r2SCAN+rVV10 predicts that a Pca2_1 Hf$_{0.5}$Zr$_{0.5}$O$_{2}$ (100) slab in vacuum (6 cation layers) (polar axis c, Hf and Zr in alternate planes, with 1 × (3 O replaced by 2 N) on each face per 26 Å² cell) (remark: not checked against measurements) has a change from the bulk in the spacing between cation layers 1 and 2 (counted from the polarization's positive face) of -6.1 %, a change from the bulk in the spacing between cation layers 2 and 3 (counted from the polarization's positive face) of -1.2 %, a change from the bulk in the spacing between cation layers 3 and 4 (counted from the polarization's positive face) of 0.1 %, a change from the bulk in the spacing between cation layers 4 and 5 (counted from the polarization's positive face) of -1.1 % and a change from the bulk in the spacing between cation layers 5 and 6 (counted from the polarization's positive face) of -5.8 %.